DFT results

Compound & Case & Theory & Remark & Result \\
\hline
atomic N overlayer on IrSi(011) with Si termination & axes b < a < c, 5.1 N atoms/nm² & RPBE on rescaled rev-vdW-DF2 geometries & the same calculation in rev-vdW-DF2 missed its lab check on pure metals; the layer reconstructs the surface, and other reconstructions may be lower; metastable, as a structure with two adatoms bonded lies lower & per-N average adsorption energy relative to gaseous NH3 minus 3/2 gaseous H2, negative if exothermic 1.96 eV \\
a-SiOₓ (x = 1.75, Si40O70 model) & one NH3 molecule, at one cell's bottleneck, in a ring of 8 Si and 8 O atoms, centred 2.12 Å from the nearest atom of the undisturbed glass, closest contact H to O 2.26 Å, at the transition state & r²SCAN+rVV10 & the glass is a bond-switching model & highest harmonic frequency of the guest (host atoms fixed) 3630 cm-1; guest harm. vib. freq. (2nd highest, glass fixed) 3610 cm-1; harmonic wavenumber ν̃ of the 3rd highest guest mode in a rigid glass matrix 3490 cm-1; 4th highest harmonic vibrational wavenumber of the guest in the rigid glass 1660 cm-1; 5th highest harmonic vibrational wavenumber of the guest in the rigid glass 1630 cm-1; 6th highest harmonic vibrational wavenumber of the guest in the rigid glass 1090 cm-1 \\